First-principles data

## AuBr$_{2}$ in P$\bar{1}$
r2SCAN+rVV10 results
effective mass of electrons: 1.30 mₑ

## PdRuO$_{4}$ in Cmmm
r2SCAN results
⟨μ$_{spin}$(Ru)⟩ including induced moments: 1.76 μ_B

## Sc$_{2}$Mg$_{2}$Ti in I4/mmm
r2SCAN results
interband ε$_{2}$ at 3 eV: 13
interband ε$_{2}$ at 5 eV: 3.2

## Ca2Ru7O18 in P-1
r2SCAN results
average Bader charge of Ca: 1.68 e
average Bader charge of Ru: 2.01 e
average Bader charge of O: -0.97 e